Compound, Symmetry, System, Method, Remark, Result
Pb2ZrTiO6, Pmm2, -, PBEsol0, -, calculated energy gap 4.36 eV
HfZrTi₂Si₈, Cm, under an applied pressure of 4 GPa, DFT (PBE), -, lattice parameter along the a axis 7.176 Å; b-axis length 7.190 Å; c lattice constant 7.220 Å; density 5.432 g/cm^3; average nearest-neighbour interatomic distance 2.519 Å; d_min(Zr–first shell) 2.661 Å
LaZnPO, P4/nmm, ε_biax = +0.5% in the (100) plane, DFT (PBE), -, volume per atom 18.5 Å³/atom
GaAlN₂, P3m1, ε_biax = +2% in the (0001) plane, GLLB-SC, -, harmonic average of the effective mass of holes over crystal directions 0.626 m_e
NbSnSe₂Te₂, -, "freestanding sheet, +2.4% in-plane biaxial strain", MS2, doubtful, work function φ 5.11 eV
Li2BeSiO4, Pc, +0.75% uniaxial strain along [010], rSCAN, -, calculated minimum direct energy gap 7.063 eV
SnGe₃Te₄, R3m, -, DFT-LDA, doubtful: it includes the strain energy of another functional's geometry, E_form -0.11 eV/atom
Cu8SbAs3, Amm2, -, PBE+D3, doubtful: it includes the strain energy of another functional's geometry, E_form 0.06 eV/atom